## trigonal Ti3HfAs2P2 (space group P3m1)
optB88-vdW results
calculated band-gap energy: 0.00 eV

## orthorhombic Bi2CsF7(1 0 0) (space group Cmmm), 10.9 Å thick
SevenNet-0 (machine-learned potential) results
E_surf: 0.22 J/m^2

## monoclinic NbTlOF4(1 0 0) (space group C2), 4.6 Å thick
GGA-PBEsol results
average nearest-neighbor distance: 2.011 angstrom
slab thickness d between the centres of the outermost atoms: 3.733 angstrom
minimum distance between any two atoms: 1.783 angstrom

## MnCoGe (space group P63/mmc), (11-20) surface, 4.0 Å film
GGA-PBEsol results
max. atomic spin moment m_s: 2.533 μ_B

## monoclinic Sn3Ge3Si (space group Cm), substitutional arsenic impurity at the tin site (site 5 of 6), 1 in every 18 substituted
GGA-PBEsol results
ΔE_sub: 0.48 eV

## monoclinic Sc8C2O (space group C2/m), neutral carbon vacancy, 33-atom host supercell, chemical potentials taken from the elemental phases
r²SCAN results
E_form: 2.09 eV

## SrScSb (space group P4/nmm), (100) surface, 4.5 Å film
MGGAC results
E_vac − E_CBM: 2.95 eV

## hexagonal V2Nb3N5 (space group P-6m2)
rMS-RPBEl results
near-Fermi-level density of states (DOS, window half-width ≈ 0.4 eV): 0.184 states/eV per atom